DFT results

When the point defect P(C) (next to 3 Nb and 3 Zr) in ZrNb3Al2C2 (#156) (1 in every 8 substituted) is calculated with r2SCAN, the density of states within about 0.4 eV of the Fermi energy is 0.386 states/eV per atom.
We ran r2SCAN on VNiGa (P63/mmc) and found that its density of states within about 0.4 eV of the Fermi energy is 0.996 states/eV per atom.
When Ca2MnNi3As4 (C222) is calculated with LDA, the density of states within about 0.4 eV of the Fermi energy is 0.494 states/eV per atom, the spin polarisation in the vicinity of the Fermi level is 5.13 % and the largest local spin magnetic moment μ_spin is 3.707 μ_B.
We ran HSE06 on the point defect Co(Pt) (next to 8 Fe, 2 Ni and 2 Pt) in Fe4Pt3Ni (#12) (dopant: Co, 16.7%) (remark: doubtful: the cells may be in different spin or electronic states, so their differences needn't come from the stated change) and found that its density of states within about 0.4 eV of the Fermi energy is 0.338 states/eV per atom, its spin polarisation in the vicinity of the Fermi level is -45.14 %, its total spin moment per cell is 30.35 μ_B and its largest local spin magnetic moment μ_spin is 3.458 μ_B.